Simulation summary

[LAK] hexagonal SrPtAs (strontium platinum arsenide) (P63/mmc), crystal structure from r2SCAN: areal ballistic conductance for transport normal to the (0001) plane = 0.150 ×10¹⁵ S/m², areal ballistic conductance for transport normal to the (10-10) plane = 0.594 ×10¹⁵ S/m², areal ballistic conductance for transport normal to the (11-20) plane = 0.615 ×10¹⁵ S/m², areal ballistic conductance for transport normal to the (10-11) plane = 0.554 ×10¹⁵ S/m²
[HSE] hexagonal Nb3S4 (niobium sulfide) (P63/m), crystal structure from r2SCAN: areal ballistic conductance for transport normal to the (0001) plane = 0.293 ×10¹⁵ S/m², areal ballistic conductance for transport normal to the (10-10) plane = 0.0720 ×10¹⁵ S/m², areal ballistic conductance for transport normal to the (11-20) plane = 0.0725 ×10¹⁵ S/m², areal ballistic conductance for transport normal to the (10-11) plane = 0.272 ×10¹⁵ S/m²
[r2SCAN + spin-orbit coupling] tetragonal TaMoN (tantalum molybdenum nitride) (P4/nmm) (remark: not checked against measurements; the lattice has imaginary phonons at 295 K in one or more functionals): areal ballistic conductance for transport normal to the (001) plane = 0.186 ×10¹⁵ S/m², areal ballistic conductance for transport normal to the (100) plane = 0.719 ×10¹⁵ S/m², areal ballistic conductance for transport normal to the (110) plane = 0.617 ×10¹⁵ S/m², areal ballistic conductance for transport normal to the (101) plane = 0.670 ×10¹⁵ S/m², areal ballistic conductance for transport normal to the (111) plane = 0.600 ×10¹⁵ S/m², ballistic conductance per area, mean over all planes = 0.544 ×10¹⁵ S/m²
[HSE] NaCl-type yttrium monoselenide, crystal structure from r2SCAN (remark: the lattice has imaginary phonons at 295 K in one or more functionals): areal ballistic conductance for transport normal to the (001) plane = 0.637 ×10¹⁵ S/m², areal ballistic conductance for transport normal to the (110) plane = 0.706 ×10¹⁵ S/m², areal ballistic conductance for transport normal to the (111) plane = 0.729 ×10¹⁵ S/m²
[r2SCAN + spin-orbit coupling] trigonal LiZrSe2 (lithium zirconium selenide) (P-3m1), crystal structure from r2SCAN (remark: the lattice has imaginary phonons at 295 K in one or more functionals): areal ballistic conductance for transport normal to the (0001) plane = 0.187 ×10¹⁵ S/m², areal ballistic conductance for transport normal to the (10-10) plane = 0.523 ×10¹⁵ S/m², areal ballistic conductance for transport normal to the (11-20) plane = 0.521 ×10¹⁵ S/m², areal ballistic conductance for transport normal to the (10-11) plane = 0.469 ×10¹⁵ S/m²
[r2SCAN + spin-orbit coupling] orthorhombic intermetallic Au2Ga (Cmc21), geometry optimized at the r²SCAN level, axis convention a < c < b: areal ballistic conductance for transport normal to the (001) plane = 0.264 ×10¹⁵ S/m², areal ballistic conductance for transport normal to the (100) plane = 0.314 ×10¹⁵ S/m², areal ballistic conductance for transport normal to the (010) plane = 0.286 ×10¹⁵ S/m², areal ballistic conductance for transport normal to the (110) plane = 0.312 ×10¹⁵ S/m², areal ballistic conductance for transport normal to the (101) plane = 0.304 ×10¹⁵ S/m², areal ballistic conductance for transport normal to the (011) plane = 0.270 ×10¹⁵ S/m²
[GGA-PBEsol] orthorhombic intermetallic Pd2Tl (Pnma), r2SCAN-optimized geometry with lattice parameters b < a < c: areal ballistic conductance for transport normal to the (111) plane = 0.528 ×10¹⁵ S/m²
[LAK] tetragonal Hf4CuP (hafnium copper phosphide) (P4/mcc), crystal structure from r2SCAN: areal ballistic conductance for transport normal to the (001) plane = 0.534 ×10¹⁵ S/m², areal ballistic conductance for transport normal to the (100) plane = 0.404 ×10¹⁵ S/m², areal ballistic conductance for transport normal to the (110) plane = 0.415 ×10¹⁵ S/m², areal ballistic conductance for transport normal to the (101) plane = 0.513 ×10¹⁵ S/m², areal ballistic conductance for transport normal to the (111) plane = 0.502 ×10¹⁵ S/m²
[LAK] 6R-calcium digermanide (R-3m), crystal structure from r2SCAN: areal ballistic conductance for transport normal to the (0001) plane = 0.0403 ×10¹⁵ S/m², areal ballistic conductance for transport normal to the (10-10) plane = 0.0571 ×10¹⁵ S/m², areal ballistic conductance for transport normal to the (11-20) plane = 0.0578 ×10¹⁵ S/m², areal ballistic conductance for transport normal to the (10-11) plane = 0.0576 ×10¹⁵ S/m²
[GGA-PBEsol] tetragonal intermetallic BaGa4 (I4/mmm), crystal structure from r2SCAN: areal ballistic conductance for transport normal to the (001) plane = 0.286 ×10¹⁵ S/m², areal ballistic conductance for transport normal to the (100) plane = 0.462 ×10¹⁵ S/m², areal ballistic conductance for transport normal to the (110) plane = 0.421 ×10¹⁵ S/m², areal ballistic conductance for transport normal to the (101) plane = 0.445 ×10¹⁵ S/m², areal ballistic conductance for transport normal to the (111) plane = 0.414 ×10¹⁵ S/m²
[r2SCAN + spin-orbit coupling] orthorhombic LuCoGe2 (lutetium cobalt germanide) (Cmcm), geometry optimized at the r²SCAN level, axis convention a < c < b: areal ballistic conductance for transport normal to the (111) plane = 0.669 ×10¹⁵ S/m²
[GGA-PBEsol] BaNb7O9 (P4/mmm), r2SCAN structure: areal ballistic conductance for transport normal to the (001) plane = 0.169 ×10¹⁵ S/m², areal ballistic conductance for transport normal to the (100) plane = 0.397 ×10¹⁵ S/m², areal ballistic conductance for transport normal to the (110) plane = 0.376 ×10¹⁵ S/m², areal ballistic conductance for transport normal to the (101) plane = 0.379 ×10¹⁵ S/m², areal ballistic conductance for transport normal to the (111) plane = 0.372 ×10¹⁵ S/m²